Calculated properties

compound; symmetry; case; method; remark; total magnetic moment per atom [μB per atom]; lab value
PtIr₃Eu₂; R-3m; -; LDA (VWN); -; 2.2; -
Pd₃Cu₃Co₂; Pmmm; superlattice, 1/1 stacking; AM05; -; 0.6; -
Ni₃Cu₃Ti₄; Cmmm; superlattice, 1/1 stacking; r2SCAN; -; 0.1; -
MoCrB₃; C2/m; superlattice, 2/2 stacking; r2SCAN; -; 0.3; -
AgFeY₂; P4/mmm; -; r2SCAN; -; 0.3; -
GaNi₄FeMnSi; P4/mmm; superlattice, 3/3 stacking; r2SCAN; doubtful: it relaxed to a cell whose proportions differ from the given one's by over 8%; 1.0; -
Pd₃Co; P6₃/mmc; -; r2SCAN; -; 0.8; Pd3Co (phase not stated): saturation moment per atom = 0.85 μB (extrapolated to 0 K and infinite field, magnetic induction)
Zn₂CoMn; P4/mmm; -; AM05; -; 1.1; -